- a-InGaZnO4 cooled at a rate of 270 × 10¹² K/s, O atom (bonded to 1 In, 2 Ga and 1 Zn; to 1 In, 1 Ga and 1 Zn without the defect; 3.25 Å from the defect) at interstitial H (charge -1; as a hydroxyl; nearest metals Ga at 2.5 Å, In at 2.7 Å, Zn at 3.0 Å, In at 3.4 Å and In at 3.5 Å): DFT (r2SCAN) (remark: not checked against measurements; a learned potential made the glass; it may ionize in a larger cell; metals trap two of the electrons, and in HSE06 such forms are almost never as stable as charge +1; without the cell's charged background, about 0.2 eV higher per unit of positive charge; with the core hole its sign may differ) initial-state O 1s binding-energy shift (relative to its element's mean in the defect-free film) 0.26 eV, initial-state O 1s binding-energy shift (relative to the same atom without the defect) 0.59 eV